Task: estimate the HSE result for the W$_{Hf}$–Si$_{Hf}$ center in HfZrO$_4$ (Pc) (polar orthorhombic phase, Hf and Zr in alternate (001) planes, charge 0, spin 1, about C1 symmetry, nucleus: O with 1 W at 2.06 Å, 1 Hf at 2.10 Å and 1 Zr at 2.14 Å, 2.06 Å from the atom with the most spin).
Answer: ¹⁷O isotropic hyperfine coupling constant 2.50 MHz, ¹⁷O anisotropic HFCC A$_{aniso}$ (A∥ = A$_{iso}$ + 2A_aniso) 2.20 MHz, nuclear quadrupole coupling constant of ¹⁷O 2.37 MHz, nuclear quadrupole coupling asymmetry η 0.84, spin-up minus spin-down electron count in the atom's Voronoi cell 0.078 electrons and site-projected net spin of s character (PAW sphere) -0.001 electrons

Task: estimate the HSE result for Re on Zn's site in wurtzite ZnO (P63mc) (charge +3, spin 1, about C3v symmetry, nucleus: O with 4 Zn at 1.90 to 2.00 Å, 4.36 Å from the atom with the most spin, mean of 6 alike).
Answer: ¹⁷O isotropic hyperfine coupling constant -1.07 MHz, ¹⁷O anisotropic HFCC A$_{aniso}$ (A∥ = A$_{iso}$ + 2A_aniso) -0.35 MHz, nuclear quadrupole coupling constant of ¹⁷O -0.83 MHz, nuclear quadrupole coupling asymmetry η 0.21, spin-up minus spin-down electron count in the atom's Voronoi cell 0.003 electrons and p-projected spin magnetization within the atom's PAW sphere 0.002 electrons